Simulation summary

With ωB97M-V//ωB97X-D3(BJ), we obtain for gaseous MoCl4(thf)2 (name: tetrachlorobis(tetrahydrofuran)molybdenum) a contribution of molybdenum 4d atomic orbitals to the molecular orbital that loses an electron on vertical ionization of 63 %, a contribution of chlorine 3p atomic orbitals to the molecular orbital that loses an electron on vertical ionization of 34 % and a r_rms of the orbital vacated on vertical ionisation of 1.7 Å.

With HSE06 hybrid DFT, we obtain for Co on Hf's site in HfSiO4 (space group I41/amd) (charge +1, spin 3, about C1 symmetry, nucleus: Si with 4 O at 1.59 to 1.67 Å, 3.34 Å from the atom with the most spin) (remark: a lower, rearranged state exists; the ground state is unsure) a net spin within the atom's Voronoi cell of -0.011 electrons, a net s-electron spin within the atom's projector augmented-wave sphere of -0.004 electrons, a p-projected spin magnetization within the atom's PAW sphere of -0.009 electrons and an atomic d spin population ρd (PAW sphere) of -0.002 electrons.